A neutral Nb vacancy in N4 Nb1 Ta2 Zr1 (space group P$\bar{6}$m2, #187) (32-atom cell, from the pure elements) was studied in HSE06 (remark: doubtful: it includes the strain energy of another functional's geometry), where its defect formation enthalpy ΔH$_f$ equals 2.90 eV.
Within r2SCAN+rVV10, a neutral W-on-Mo antisite (next to 3 S and 3 Te) in WMo2S5Te (space group P3m1) (36-atom cell, from the pure elements) is found to have a defect formation enthalpy ΔH$_f$ of 0.45 eV.
Within HSE06, SrSeO4 (space group Cmcm) is found to have a ΔE$_f$ of -1.74 eV atom⁻¹. In the lab, SrSeO4 (P21/c) shows a formation enthalpy of -1142.6 kJ/mol (298 K).
Within rVV10, Pt1 Se8 Sn1 Ti2 (space group C2/m, #12) is found to have an atomic volume of 23.6 Å³/atom.
P substituting for Si (site 2 of 4) in Ge3 Si2 (space group Imm2, #44) (1 in 20) was studied in HSE06, where its substitutional energy equals 0.79 eV.
Within r2SCAN, the (0 0 1) facet of Co7 Ti2 (space group Fmmm, #69) (5.8 Å film) (remark: doubtful) is found to have a computed electronic band gap of 0.00 eV.
Within PBEsol, Al3 W1 (space group I4/mmm, #139) is found to have an atomic volume of 14.9 Å³/atom.
The (1 0 0) facet of Ge1 Ta1 Y1 (space group P4/nmm, #129) (4.0 Å film) was studied in PBEsol, where its density of electronic states g(E) within roughly 0.2 eV on either side of the Fermi level equals 1.182 states/eV per atom.
The (11-20) surface of Pd2Te3 (space group R-3m) (8.1 Å film) was studied in PBEsol, where its electron work function equals 4.69 eV.
Within TM, Co substituting for Ni (next to 9 Ni and 3 Sn) in Ni5Sn (space group R32) (1 in 20) is found to have a near-E$_F$ spin polarization of -28.13 %, a net μ$_{spin}$ per cell of 5.196 μB and a largest on-site spin moment of 1.425 μB.
Co5 Cu5 Ru2 (space group P3m1, #156) was studied in PBEsol, where its ΔE$_f$ equals 0.12 eV atom⁻¹.
Within r2SCAN, K1 Se2 V1 (space group P6$_3$/mmc, #194) is found to have a cell parameter a of 3.525 Å, a cell length c of 15.98 Å, a ρ of 4.789 g/cm³, an avg. NN distance r$_{NN}$ of 2.706 Å and a smallest interatomic separation of 2.540 Å.